Simulation summary

| formula | symmetry | system | theory | electron affinity [eV] |
|---|---|---|---|---|
| (100) tetragonal Ga3P2As surface | No. 119 | 3.9 Å thick layer | HSE06@PBE | 3.24 |
| (010) orthorhombic CaF2 surface | No. 26 | 16.7 Å thick layer | DFT-r2SCAN | 1.82 |